a stack of MoSe2, MoSe2 and WSe2 (bottom to top) in AbA BcB CbC stacking (stacking listed bottom to top, anions in uppercase, layers strained to a common in-plane lattice constant) was studied in rev-vdW-DF2 with spin-orbit coupling (remark: not checked against measurements), where its valence band maximum relative to the vacuum above (at K) equals -5.091 eV, its share of the valence band maximum on layer 1 from the bottom equals 0.00 %, its share of the valence band maximum on layer 2 from the bottom equals 2 %, its share of the valence band maximum on layer 3 from the bottom equals 98 %, its conduction band minimum relative to the vacuum above (at 0.56 of the way from Γ to K) equals -4.201 eV and its share of the conduction band minimum on layer 1 from the bottom equals 44 %. Within r²SCAN+rVV10, SiH2Cl2 adsorbed on W(110), with half a layer of O in threefold hollows (2×1) (coverage 0.88 per nm², intact) (remark: at best metastable, as a reacted form is lower in r2SCAN+rVV10) is found to have a shortest nonbonded distance from adsorbate Cl to surface W of 3.50 Å, a largest change in Si-Cl bond length on adsorption of 0.012 Å and a largest change in Si-H bond length on adsorption of -0.004 Å. Within HSE06 on r²SCAN geometries, an O atom (bonded to 2 In, 1 Ga and 1 Zn; 3.20 Å from the defect) at an O vacancy (charge +2; the missing O was bonded to 1 Ga and 3 Zn; nearest metals Zn at 2.1 Å, Zn at 2.6 Å, Zn at 2.7 Å, Ga at 2.9 Å and In at 3.5 Å) in InGaZnO₄ with an amorphous structure (remark: such values missed their lab check; a learned potential made the glass) is found to have a quadrupole coupling C_Q of ¹⁷O of 2.53 MHz. An In atom (bonded to 5 O and 1 H; to 5 O without the defect; 1.87 Å from the defect) at interstitial H (charge -1; as H on metal; nearest metals Zn at 1.7 Å, In at 1.9 Å, Zn at 2.6 Å, Zn at 2.8 Å and Zn at 3.2 Å) in a-InZnO (In:Zn = 1:3) was studied in DFT (r2SCAN) (remark: not checked against measurements; a learned potential made the glass; usually not the lowest form at this charge; without the cell's charged background, about 0.2 eV higher per unit of positive charge; with the core hole its sign may differ), where its initial-state In 1s binding-energy shift (relative to its element's mean in the defect-free film) equals 0.23 eV and its initial-state In 1s binding-energy shift (relative to the same atom without the defect) equals 0.17 eV. A C atom (bonded to 3 H and O; one of 4 alike) of intact adsorbed Hf(OMe)4 on amorphous Si₃N₄ surface with 4.3 NH₂ and 4.3 NH groups per nm² (at a coverage of 0.86/nm²) was studied in r²SCAN on r²SCAN+rVV10 geometries (remark: one small patch, and a learned potential made the glass; the surface is metastable, as it has a lower form), where its Bader charge of C (ground state) equals 0.51 e, its Bader charge of C (with the core hole, counting its charge) equals -0.58 e, its adsorbate's gain of Bader electrons with the core hole (which overstates the charge transfer) equals 0.14 and its range of the initial-state C 1s shifts over the like atoms (highest less lowest) equals 0.24 eV. Substitutional lithium on the gallium site in Ga1 N1 (charge -1, spin 1/2, about C3v symmetry, nucleus: N with 3 Ga at 1.88 to 1.90 Å and 1 Li at 1.96 Å, 3.44 Å from the atom with the most spin, mean of 3 alike) was studied in DD-PBE0 on HSE06 geometries, where its isotropic ¹⁴N hyperfine coupling a equals 1.92 MHz, its axial ¹⁴N hyperfine coupling b (A∥ = a + 2b) equals 1.47 MHz, its quadrupole coupling eQVzz/h of ¹⁴N equals -2.02 MHz and its net spin on the atom (in its Voronoi cell) equals 0.026 electrons. Within B2GP-PLYP-D3(BJ)//ωB97X-D3(BJ), gaseous Ge(SH)⁻ (triplet, anion of: (sulfanyl)germanium) (remark: the singlet is spin-contaminated, so the true gap is probably about twice this) is found to have an electronic energy of the singlet relative to the triplet of 0.20 eV. the gas-phase dissociative ionization e⁻ + HfCl4(OMe2) → HfCl3(OMe2)⁺ + Cl + 2 e⁻ was studied in B2GP-PLYP-D3(BJ)//ωB97X-D3(BJ) (remark: not checked against measurements), where its thermochemical threshold energy at 0 K equals 10.66 eV. Within rev-vdW-DF2, SiCl3F adsorbed on Mo/Si-terminated tetragonal MoSi2(110) (remark: this method missed its lab check on binding energies) is found to have a harmonic free energy of adsorption at 10 Pa (200 °C) of -0.54 eV, a harmonic free energy of adsorption at 10 Pa (300 °C) of -0.29 eV and a harmonic free energy of adsorption at 10 Pa (400 °C) of -0.05 eV. One impact of a neutral 6.8 eV Xe atom on clean Pt(111) surface (30° off normal, 0 K slab, initial line of flight 1.38 and 1.12 Å from two Pt atoms of the top layer, depth z positive into the slab from the outermost host atom) was studied in r²SCAN molecular dynamics (remark: one trajectory, not a mean), where its kinetic energy of the slab (at 1.3 fs) equals 0.00 eV, its kinetic energy of the slab (at 24 fs) equals 0.00 eV, its kinetic energy of the slab (at 44.4 fs) equals 0.00 eV, its kinetic energy of the slab (at 65 fs) equals 0.01 eV, its kinetic energy of the slab (at 87.8 fs) equals 0.34 eV and its kinetic energy of the slab (at 93.5 fs) equals 0.72 eV. Within ωB97X-D3(BJ), the product complex for the gas-phase ligand-exchange reaction HfCl₄ + Si₂H₆ → HfHCl₃ + SiH₃SiH₂Cl (singlet state) is found to have a Si-Cl distance (bond that the reaction forms) of 2.12 Å and a Si-Cl Mayer bond order (bond that the reaction forms) of 0.94. Within HSE06 (relaxed in HSE06), the F_O defect in a-In-Ga-Zn-O with a cation ratio of In:Ga:Zn = 1:2:1 (on O site, pre-defect bond distances to Ga/In/In = 1.86/2.06/2.16 Å) (remark: a learned potential made the glass; not checked against measurements; one site in one model; may include the glass's own relaxation; the ion has left its site, so it's more like an interstitial near a neutral vacancy) is found to have a transition level below conduction band (+1/-1) of -0.20 eV. An O atom (neighbours Ga at 1.83 Å (which has 4 O), Ga at 1.84 Å (4 O), Ga at 1.90 Å (3 O); 2.99 Å from the defect) at an O vacancy holding one H (charge 0; as H on metal; the missing O was bonded to 4 Ga; nearest metals Ga at 1.6 Å, Ga at 2.0 Å, Ga at 2.2 Å, Ga at 2.2 Å and Ga at 3.3 Å) in Ga₂O₃ with an amorphous structure was studied in HSE06 on r²SCAN geometries (remark: not checked against measurements; a learned potential made the glass; it may ionize in a larger cell; this form is never the stable one in HSE06), where its isotropic ¹⁷O hyperfine coupling equals -105 MHz, its principal ¹⁷O hyperfine value (smallest in size) equals -96.0 MHz, its principal ¹⁷O hyperfine value (middle in size) equals -97.0 MHz and its principal ¹⁷O hyperfine value (largest in size) equals -123 MHz. Within ωB97M-V//ωB97X-D3(BJ), gaseous Ru(C4H6)(CO)⁻ (anion of: (butadiene)(carbonyl)ruthenium) is found to have a ground-state spin multiplicity of 2. Within r²SCAN + SOC, In3 Pd2 (P-3m1, No. 164) (crystal structure from r2SCAN) is found to have a mean Fermi velocity of 10.1 ×10⁵ m/s. Within r²SCAN+rVV10, a single F adatom on Ag(111) (remark: this method missed its lab check on barriers) is found to have a hopping diffusion barrier in the easiest direction of 0.133 eV. gaseous VOCl (name: chlorooxovanadium) was studied in PBE0-D3(BJ)//ωB97X-D3(BJ) (remark: not checked against measurements), where its vertical ionization energy equals 9.43 eV, its adiabatic ionization energy equals 8.84 eV, its vertical electron affinity equals 1.70 eV, its adiabatic electron affinity equals 1.82 eV and its anion vertical detachment energy equals 1.94 eV. F⁻-induced Si–O bond scission in the SiO₂ model cluster Si(OH)₃-OSiH₃ in water (explicit solvation by 6 further H2O, 1 mol dm⁻³ etchant, by an associative mechanism) was studied in LC-ωPBE-D3(BJ)/SMD//B3LYP-D4 (remark: this method missed its lab check), where its Gibbs energy barrier at 25 °C (largest rise from the reactants or any minimum reached first) equals 66.4 kJ/mol and its log10 of the Eyring rate per bond in s⁻¹ (25 °C, 1 mol/L of etchant) equals 1.2. A freestanding 0.8-nm-thick (100)-oriented thin film of Al2 Cu1 (I4/mcm, No. 140) (8 atomic layers, Al termination on both faces, as-cut d12 = 1.09 Å to the subsurface Al layer, ordered F overlayer on the top face, coverage 3.5 atoms nm⁻², T = 300 K, I ∥ [010]) was studied in DFT (r2SCAN) (remark: not checked against measurements), where its ballistic conductance per width equals 8.17 G₀/nm, its ballistic conductance per cross-sectional area equals 0.792 ×10¹⁵ S/m², its ratio to the bulk's ballistic conductance per area equals 0.854, its ratio to the bulk's conductivity (at the same constant relaxation time) equals 0.701 and its ratio to the clean film's ballistic conductance (along the same crystal direction) equals 1.05. Within r²SCAN+rVV10, hexafluoroacetylacetone (enol) adsorbed on 4H-SiC(0001), with one H on each top Si atom (molecularly adsorbed at 1.02 per nm²) (remark: not checked against measurements) is found to have an adsorption energy (negative if bound) of -0.44 eV. HCHO* → HCO* + H* on Cu(111) was studied in RPBE//rev-vdW-DF2, where its energy of the transition state relative to the gas-phase reactant equals 1.14 eV. the transition state for diffusion of C into the stepped Mo(321) surface (between the most stable absorbed states of C at depths ≤ 2.15 Å and 2.15–4.3 Å, at 1.8 atoms/nm²) was studied in rev-vdW-DF2, where its largest displacement of a host atom equals 0.43 Å and its strain energy of the host lattice equals 1.69 eV. Within transition-state theory on rev-vdW-DF2//r²SCAN+rVV10, the reaction OctSH → C8H17S* + H* (by S-H scission; OctSH = 1-octanethiol) on clean Ru(0001) surface (surface cell area 1.57 nm², p = 10 Pa) (remark: this method missed its lab check on sticking probabilities; an upper limit; crowded by its periodic images; no saddle was found) is found to have a log10 of the net rate per site in s⁻¹, ignoring competing reactions (150 °C) of 4.3, a log10 of the net rate per site in s⁻¹, ignoring competing reactions (250 °C) of 4.3, a log10 of the net rate per site in s⁻¹, ignoring competing reactions (350 °C) of 4.2 and a log10 of the net rate per site in s⁻¹, ignoring competing reactions (450 °C) of 4.2. Within harmonic transition-state theory on RPBE//rev-vdW-DF2, the bimolecular surface step on Al/Co-terminated CoAl(110) that takes Co(tmeda)Cl₂* + Al(CH₃)₃* to Co(tmeda)Cl* + Al(CH₃)₃Cl* (tmeda: tetramethylethylenediamine) (remark: may include the slab's own magnetism; the program warned about an electronic state; only an estimate, as no saddle converged; further bonds break past the saddle) is found to have a log10 of the forward rate constant in s⁻¹ (200 °C, per site at unit coverages) of -12.8, a log10 of the forward rate constant in s⁻¹ (300 °C, per site at unit coverages) of -8.4 and a log10 of the forward rate constant in s⁻¹ (400 °C, per site at unit coverages) of -5.3. Hf(N(CH3)2)2Cp adsorbed on Si-terminated HfSi(210) (axes b < c < a) was studied in r²SCAN+rVV10//rev-vdW-DF2 (remark: the same calculation in rev-vdW-DF2 missed its lab check), where its formation energy (against Hf(s), CH4(g), NH3(g) and H2(g)) equals 5.77 eV. Within LAK + Boltzmann transport with a constant relaxation time, Ca1 Pd5 (P6/mmm, No. 191) (crystal structure from r2SCAN) (remark: the same calculation in r2SCAN missed its lab check on Hall coefficients for a constant mean free path; the mean Hall coefficient's sign depends on the scattering that is assumed) is found to have an ordinary weak-field Hall coefficient at 295 K (negative if electron-like) (field along a) of -1.64 ×10⁻¹⁰ m³/C, an ordinary weak-field Hall coefficient at 295 K (negative if electron-like) (field along c) of 0.203 ×10⁻¹⁰ m³/C and an ordinary weak-field Hall coefficient at 295 K (negative if electron-like) (averaged over directions) of -1.02 ×10⁻¹⁰ m³/C. Within LAK ΔSCF on r²SCAN geometries, an O atom (neighbours Zn at 1.93 Å (which has 4 O), Zn at 1.96 Å (4 O), Zn at 2.00 Å (4 O), In at 2.29 Å (5 O); 2.48 Å from the defect) at an O vacancy (charge +2; the missing O was bonded to 1 In, 1 Ga and 2 Zn; nearest metals Zn at 2.1 Å, Zn at 2.1 Å, In at 2.4 Å, Ga at 2.6 Å and In at 3.0 Å) in amorphous In-Ga-Zn oxide (In:Ga:Zn = 2:1:3) (remark: not checked against measurements; a learned potential made the glass; without the cell's charged background, about 0.2 eV higher per unit of positive charge) is found to have a core-level O 1s binding-energy shift (relative to its element's mean in the defect-free film) of 0.41 eV. the gas-phase reaction VOCl3 + NH3 → VOCl2(NH2) + HCl was studied in PBE0-D3(BJ), where its magnitude of the transition state's imaginary frequency equals 861 cm-1, its N-H distance in the transition state (breaking bond) equals 1.306 Å, its V-Cl distance in the transition state (breaking bond) equals 3.111 Å, its Cl-H distance in the transition state (forming bond) equals 1.515 Å and its V-N distance in the transition state (forming bond) equals 1.930 Å. Within r²SCAN+rVV10//rev-vdW-DF2, ZnCl₂* on Ir(111) (remark: the same calculation in rev-vdW-DF2 missed its lab check on binding energies) is found to have a harmonic free energy of adsorption at 10 Pa (200 °C) of -1.01 eV, a harmonic free energy of adsorption at 10 Pa (300 °C) of -0.78 eV and a harmonic free energy of adsorption at 10 Pa (400 °C) of -0.54 eV. one Ta atom on free-standing pristine monolayer 1T-PtSe2 (where it lands) was studied in r²SCAN+rVV10 (remark: this method missed its lab check), where its distance from the sheet's mid-plane equals 0.32 Å. the aqueous conversion of [Fe(C3H2O4)(H2O)4]⁺ (octahedral, sextet, ligand bound by 2 carboxyl O) to [Fe(C3H3O4)(OH)(H2O)4]⁺ (octahedral, sextet, ligand bound by 1 carboxyl O, protonated at carboxyl O) (balanced by liquid water; ligand, in any protonation state: malonate) was studied in LC-ωPBE-D3(BJ)/SMD//B3LYP-D4 with no outer waters (remark: not checked against measurements), where its standard Gibbs energy change at 25 °C equals 21.3 kJ/mol. V_N near the a-Al₂O₃/a-Si₃N₄ interface (distance to interface 2 = 0.2 Å, in a-Si₃N₄, neighbors 2 × Al, 2 × Si, EF − E_VBM(a-Si₃N₄) = 0, μ from the N₂ molecule) was studied in hybrid DFT (HSE06) (remark: one site in one model; the defect moves or rebonds away from this site; includes a wider rearrangement of the stack; not converged with the cell's size; not checked against measurements), where its formation energy (charge +3) equals -1.71 eV.